First-principles data

formula & space group & system & functional & result \\
\hline
Cs2NaYbCl6 & Fm-3m & -1.2% biaxial strain in the (001) plane & HSE & volume 30.5 Å³ per atom \\
rhombohedral Cu$_3$O$_2$ & R$\bar{3}$m, #166 & - & r²SCAN & transverse speed of sound in a polycrystal 1.426 km/s; elastic Debye temperature 206.4 K \\
tetragonal RuCo$_3$CuAl$_3$ & P4mm, #99 & - & MACE-MPA-0 (machine-learned potential) & elastic constant C44 109.5 GPa; Poisson's ratio (Hill average) 0.294; longitudinal speed of sound in a polycrystal 6.467 km/s; transverse speed of sound in a polycrystal 3.492 km/s; elastic Debye temperature 500.5 K \\
orthorhombic KTlCdSiS$_4$ & I222, #23 & - & HSE06+BSE & binding energy of the lowest direct exciton 0.458 eV; energy of the lowest bright exciton 3.376 eV; refractive index at 589 nm with excitons 2.640 \\